HSE06 hybrid DFT gives a C–Cu defect pair (C_{O}–Cuᵢ) in α-quartz SiO₂ (P3₂21, no. 154) (charge 0, spin 1/2, about C1 symmetry, nucleus: Si with 3 O at 1.63 to 1.65 Å and 1 C at 1.76 Å, 1.76 Å from the atom with the most spin, mean of 2 alike) (remark: the isotropic part lacks core polarization) an isotropic HFCC of ²⁹Si of 36.9 MHz and a ²⁹Si dipolar hyperfine coupling T (A∥ = a_iso + 2T) of -2.83 MHz. r2SCAN on HSE06 geometries gives Al on Si's site next to interstitial Cr in diamond cubic Si (Fd-3m) (charge 0, spin 5/2, about C3v symmetry, nucleus: Si with 4 Si at 2.32 to 2.36 Å, 4.83 Å from the atom with the most spin, mean of 3 alike) (remark: the isotropic part lacks core polarization) an isotropic HFCC of ²⁹Si of -5.83 MHz and a ²⁹Si dipolar hyperfine coupling T (A∥ = a_iso + 2T) of -0.34 MHz. DD-PBE0 on HSE06 geometries predicts that a N interstitial (Nᵢ) in 3C-SiC (F4̄3m, no. 216) (3C polytype, charge 0, spin 1/2, about C2v symmetry, nucleus: Si with 1 N at 1.70 Å and 3 C at 1.85 to 1.90 Å, 2.52 Å from the atom with the most spin, mean of 2 alike) (remark: the isotropic part lacks core polarization) has an isotropic HFCC of ²⁹Si of -77.1 MHz and a ²⁹Si dipolar hyperfine coupling T (A∥ = a_iso + 2T) of -4.58 MHz. DD-PBE0 on HSE06 geometries predicts that antisite N on the O sublattice (N_{O}) in N2 O1 Si2 (Cmc2₁, no. 36) (charge +1, spin 1, about Cs symmetry, nucleus: Si with 1 O at 1.62 Å and 3 N at 1.71 to 1.74 Å, 3.57 Å from the atom with the most spin, mean of 2 alike) (remark: HSE06, which gave the structure, may spread the hole too far; the isotropic part lacks core polarization) has an isotropic HFCC of ²⁹Si of 1.66 MHz and a ²⁹Si dipolar hyperfine coupling T (A∥ = a_iso + 2T) of -0.27 MHz. PBEsol on HSE06 geometries gives Cr on Si's site in β-Si3N4 (P63/m) (charge -2, spin 2, about Cs symmetry, nucleus: Si with 4 N at 1.66 to 1.75 Å, 3.01 Å from the atom with the most spin, mean of 2 alike) (remark: the isotropic part lacks core polarization) an isotropic HFCC of ²⁹Si of -9.09 MHz and a ²⁹Si dipolar hyperfine coupling T (A∥ = a_iso + 2T) of -0.54 MHz. r2SCAN on HSE06 geometries predicts that Cu substituting for Si (Cu_{Si}) in zinc blende Si₀.₅Ge₀.₅ (F4̄3m, no. 216) (an ordered alloy, charge 0, spin 1/2, about Cs symmetry, nucleus: Si with 4 Ge at 2.40 to 2.41 Å, 5.99 Å from the atom with the most spin) (remark: not the lowest state that a search found; not HSE06's ground state; probably depends on the cell's size; a mean over unlike nuclei or directions; sensitive to the k-mesh; rough, as it's sensitive to the k-mesh; the isotropic part lacks core polarization) has an isotropic HFCC of ²⁹Si of -25.6 MHz and a ²⁹Si dipolar hyperfine coupling T (A∥ = a_iso + 2T) of -5.35 MHz. PBEsol on HSE06 geometries gives N on O's site next to Si on Hf's site in monoclinic HfO2 (P21/c) (charge +2, spin 1/2, on the O site with 3 Hf at a mean 2.08 Å, about C1 symmetry, nucleus: Si with 4 O at 1.71 to 1.78 Å and 1 N at 1.82 Å, part of the defect, 1.82 Å from the atom with the most spin) (remark: the isotropic part lacks core polarization) an isotropic HFCC of ²⁹Si of 21.4 MHz and a ²⁹Si dipolar hyperfine coupling T (A∥ = a_iso + 2T) of -0.87 MHz.